rev-vdW-DF2 predicts that NbCr2SeS5 in Cm, no. 8 has a net moment of 0.5 μB/atom. r2SCAN meta-GGA gives a Fe4CoPt3(100) slab in I4/mmm, no. 139 (9.4 Å film) a net moment of 2.0 μB/atom. DFT (PBEsol) gives Li3MnPt4Sn4 in P-43m (remark: not the ground state) a net moment of 0.3 μB/atom. DFT (PBEsol) predicts that B2 NiMn has a net moment of 2.1 μB/atom. HSE06 hybrid DFT gives a Fe3Si(0001) slab in P63/mmc, no. 194 (4.1 Å film) a net moment of 2.1 μB/atom. optB86b-vdW predicts that a (001) film of NiAu (about 14 Å thick) has a net moment of 0.2 μB/atom. HSE06 hybrid DFT gives a VNbO4(110) slab in C2/m, no. 12 (11.0 Å film) a net moment of 0.3 μB/atom. GAM predicts that TiNbVSn in F-43m, no. 216 (remark: doubtful) has a net moment of 0.0 μB/atom. HSE06 hybrid DFT predicts that a FeCo4(0001) slab in P-3m1, no. 164 (20.2 Å film) has a net moment of 2.1 μB/atom. HSE06 hybrid DFT predicts that a FeIr2(001) slab in C2/m, no. 12 (12.1 Å film) (remark: not the ground state) has a net moment of 1.3 μB/atom. HSE06 hybrid DFT predicts that a (010) film of Fe2P2O7 (about 12 Å thick, with Sn for the outermost Fe) has a net moment of 0.5 μB/atom. HSE03 gives a (11-20) film of PdNi (about 8 Å thick, with Ru for the outermost Pd) a net moment of 1.0 μB/atom. WC gives a L10 FeNi(110) slab in P4/mmm, no. 123 (7.0 Å film) a net moment of 1.7 μB/atom. r2SCAN meta-GGA gives Li2EuGeS4 in I-42m, no. 121 a net moment of 0.9 μB/atom. HSE03 predicts that FeSN in Pmn21, no. 31 has a net moment of 0.3 μB/atom. HSEsol gives the (11-20) surface of Fe2Co in P-6m2 (7.3 Å film) (remark: doubtful: the cells may differ in a second way, such as a distortion that only some of them made, so their differences needn't come from the stated change) a net moment of 2.6 μB/atom. HSE06 hybrid DFT gives V2TaNbO8 in Immm, no. 71 a net moment of 0.3 μB/atom. HSE12s gives a Fe9Ge(010) slab in C2/m, no. 12 (4.0 Å film) a net moment of 2.9 μB/atom. DFT (PBEsol) gives Sc3Hf3MnTeSe in P-6, no. 174 a net moment of 0.1 μB/atom. r2SCAN meta-GGA gives a CoNiCu3Al5(110) slab in P4mm, no. 99 (8.2 Å film) a net moment of 0.1 μB/atom. BEEF-vdW predicts that a sheet of Mo2VSe5Te in Cm (2 layers) has a net moment of 0.1 μB/atom. DFT (PBEsol) gives a FeIr5In4(110) slab in P4/mmm, no. 123 (8.5 Å film) a net moment of 0.4 μB/atom. HSE06 hybrid DFT predicts that a Mo3MnAl2C2(11-20) slab in P3m1, no. 156 (4.4 Å film) has a net moment of 0.4 μB/atom. r2SCAN meta-GGA gives a EuZn2Sn2(100) slab in P4/nmm, no. 129 (9.1 Å film) a net moment of 1.4 μB/atom. r2SCAN meta-GGA gives a PtNi2Ag3O6(010) slab in C2/m, no. 12 (4.5 Å film) a net moment of 0.3 μB/atom. DFT (PBEsol) gives Ce2Pd4PtGa3 in P-4m2, no. 115 a net moment of 0.1 μB/atom. HSE06 hybrid DFT gives a Fe2Rh6B(111) slab in Fm-3m, no. 225 (17.9 Å film) a net moment of 1.2 μB/atom. r2SCAN+rVV10 predicts that the (100) surface of Cs2CuMnCl6 in I4/mmm (7.2 Å film) has a net moment of 0.4 μB/atom. HSE06 hybrid DFT predicts that a rutile MoO2(101) slab (10.4 Å film) has a net moment of 0.7 μB/atom. r2SCAN+rVV10 gives Co5Cu7 in Cmmm, no. 65 a net moment of 0.8 μB/atom. HISS gives the (10-11) surface of IrCo in P-3m1 (8.8 Å film) a net moment of 1.2 μB/atom. HSE06 hybrid DFT gives Fe5PtPdNi3 in Amm2, no. 38 a net moment of 1.8 μB/atom.